MoCl5 adsorbed on a full inhibitor layer of thiophene (bound by thiophene → C4H4S*; 2.6 per nm²) on bare (110) face of molybdenum (1.54 nm² cell) was studied in r2SCAN+rVV10, where its nearest-neighbour distance from the molecule's Mo to inhibitor S equals 2.65 Å, its closest approach of the molecule's Cl to any surface Mo atom equals 2.45 Å, its z-position of the precursor Mo relative to the top heavy atom of the undisturbed layer equals 2.0 Å and its q_Bader of the adsorbed molecule equals -1.00 e.